First-principles data

Task: estimate the r2SCAN+rVV10 result for the bcc Ta(110)/monoclinic LaVO4(010) interface (remark: this method failed a lab check: work of separation).
Answer: work of separation 2.22 J/m²

Task: estimate the r2SCAN+rVV10 result for P42/mnm CoGa3(100) on Fm-3m HfN(100).
Answer: work of separation 2.10 J/m², shortest distance across 2.02 Å and contact potential 2.07 eV

Q: What does r2SCAN+rVV10 give for the tetragonal KN3(100)/rhombohedral Al4C3(0001) interface?
A: The work of separation is 0.41 J/m², the shortest distance across is 2.18 Å and the interface dipole is -1.04 eV.

Q: What does r2SCAN+rVV10 give for the tetragonal Hf3Te2(001)/trigonal Ag2BaS2(0001) interface (remark: this method failed a lab check: work of separation)?
A: The work of separation is 0.55 J/m².

Task: estimate the r2SCAN+rVV10 result for the body-centered tetragonal In(110)/rhombohedral InSe(0001) interface (remark: this method failed a lab check: work of separation).
Answer: work of separation 0.31 J/m²

Task: estimate the r2SCAN+rVV10 result for the cubic Lu2Ti2O7(110)/cubic AlP(110) interface.
Answer: work of separation 0.62 J/m², shortest distance across 1.67 Å and interface dipole -0.47 eV

Q: What does r2SCAN+rVV10 give for the cubic Mo3Ga(100)/rock-salt PaN(100) interface?
A: The work of separation is 3.79 J/m², the shortest distance across is 2.08 Å and the contact potential is 1.51 eV.

Q: What does r2SCAN+rVV10 give for the cubic Dy2O3(110)/SnSe(010) (Cmcm) interface?
A: The work of separation is 0.74 J/m², the shortest distance across is 2.21 Å and the interface dipole is -1.28 eV.

Q: What does r2SCAN+rVV10 give for the rhombohedral Pt3Te4(0001)/cubic FeNi3(110) interface?
A: The work of separation is 2.29 J/m², the shortest distance across is 2.49 Å and the contact potential is 0.35 eV.

Q: What does r2SCAN+rVV10 give for the bcc Na(100)/cubic PbSe(100) interface (remark: this method failed a lab check: work of separation)?
A: The work of separation is 0.58 J/m².

Q: What does r2SCAN+rVV10 give for a film of Cu(111) on KBr(110) (rock salt type) (remark: this method failed a lab check: a work of adhesion's change between two substrates)?
A: The work of separation is 0.48 J/m², the work of adhesion (at most twice the metal's surface energy) is 0.48 J/m² and the contact angle is 138 degrees.

Q: What does r2SCAN+rVV10 give for a film of Ca(001) on TaN(001) (rock salt structure) (remark: this method failed its lab check)?
A: The work of separation is 1.43 J/m², the work of adhesion (at most twice the metal's surface energy) is 1.10 J/m² and the contact angle is 0 degrees.

Q: What does r2SCAN+rVV10 give for the cubic BaF2(111)/orthorhombic SiS2(100) interface?
A: The work of separation is 0.15 J/m², the shortest distance across is 3.12 Å and the interface dipole is 0.13 eV.

Q: What does r2SCAN+rVV10 give for a film of Bi(0001) on Nb2O5(110) (B-type pentoxide type) (remark: this method failed a lab check: a work of adhesion's change between two substrates)?
A: The work of separation is 0.37 J/m², the work of adhesion (at most twice the metal's surface energy) is 0.37 J/m² and the contact angle is 79 degrees.

Task: estimate the r2SCAN+rVV10 result for the perovskite YScO3(110)/tetragonal La2Pd2O5(110) interface.
Answer: work of separation 1.95 J/m², shortest distance across 2.21 Å and interface dipole 0.46 eV

Q: What does r2SCAN+rVV10 give for the hexagonal LaCu2(0001)/L12 VIr3(110) interface?
A: The work of separation is 4.65 J/m², the shortest distance across is 2.49 Å and the contact potential is -0.39 eV.

Task: estimate the r2SCAN+rVV10 result for P63/mmc Hf(0001) on P63/mmc Ti3AlC2(0001).
Answer: work of separation 4.39 J/m², shortest distance across 3.15 Å and contact potential -0.07 eV

Task: estimate the r2SCAN+rVV10 result for a film of Ir(001) on Nb2O5(100) (B-type pentoxide type) (remark: this method failed a lab check: a work of adhesion's change between two substrates).
Answer: work of separation 1.80 J/m², work of adhesion (at most twice the metal's surface energy) 1.80 J/m² and contact angle 120 degrees

Task: estimate the r2SCAN+rVV10 result for a film of Cd(0001) on TaN-terminated TaN(10−11) (tungsten carbide structure).
Answer: work of separation 1.46 J/m², work of adhesion (at most twice the metal's surface energy) 0.92 J/m², contact angle 0 degrees and spacing 2.53 Å

Q: What does r2SCAN+rVV10 give for a film of In(101) on HfSi2(101) (C49 type)?
A: The work of separation is 1.43 J/m², the work of adhesion (at most twice the metal's surface energy) is 1.03 J/m², the contact angle is 0 degrees and the spacing is 1.96 Å.

Task: estimate the r2SCAN+rVV10 result for the rhombohedral Ti5Al2C3(0001)/orthorhombic TcP3(100) interface (remark: this method failed a lab check: work of separation).
Answer: work of separation 4.83 J/m²

Q: What does r2SCAN+rVV10 give for the α-B6O(01-12)/tetragonal ZrO2(100) interface?
A: The work of separation is 2.74 J/m², the shortest distance across is 1.44 Å and the interface dipole is 1.98 eV.

Q: What does r2SCAN+rVV10 give for the rhombohedral Bi(01-12)/cubic CsF(100) interface (remark: this method failed a lab check: work of separation)?
A: The work of separation is 0.23 J/m².

Q: What does r2SCAN+rVV10 give for the rutile RuO2(100)/monoclinic Hf2Te(001) interface?
A: The work of separation is 2.42 J/m², the shortest distance across is 1.92 Å and the contact potential is 2.30 eV.